Calculated properties

## gaseous ZrCp(OH)2, name: (cyclopentadienyl)dihydroxozirconium
binary-encounter-Bethe (BEB) theory on G0W0 levels//ωB97X-D3(BJ) results
remark: not checked against measurements
k_ion (Maxwellian electrons, kBT = 2 eV): 1.7e-15 m³/s
k_ion (Maxwellian electrons, kBT = 3 eV): 8.3e-15 m³/s
k_ion (Maxwellian electrons, kBT = 5 eV): 3.9e-14 m³/s
k_ion (Maxwellian electrons, kBT = 10 eV): 1.7e-13 m³/s

## gaseous Si(NH2)(NMe2), name: amido(dimethylamido)silicon
binary-encounter-Bethe (BEB) theory on G0W0 levels//ωB97X-D3(BJ) results
remark: not checked against measurements
k_ion (Maxwellian electrons, kBT = 2 eV): 7e-16 m³/s
k_ion (Maxwellian electrons, kBT = 3 eV): 4.5e-15 m³/s
k_ion (Maxwellian electrons, kBT = 5 eV): 2.5e-14 m³/s
k_ion (Maxwellian electrons, kBT = 10 eV): 1.1e-13 m³/s